First-principles data

[PBEsol] AgSnCl3 [P1]: bulk modulus B_0 = 14 GPa
[PBEsol] La2ZnHgHf2As6 [Pm, No. 6]: bulk modulus B_0 = 71 GPa
[PET-OMat-S (machine-learned potential)] TiFeNiAl [F-43m, No. 216]: bulk modulus B_0 = 167 GPa
[PBEsol] BaPdInZn2 [I4mm, No. 107]: bulk modulus B_0 = 59 GPa